DFT results

compound  space group  case  theory  remark  result
AlAsN2O(010)  Cc  11.6 Å thick  PBEsol  -  surface energy γ 1.6 J/m²
LiTi3S6  P-3m1  selenium on the sulfur site (site 2 of 3), substituted fraction x = 1/18  PBEsol  doubtful: it includes the strain energy of another functional's geometry  ΔE_sub 0.4 eV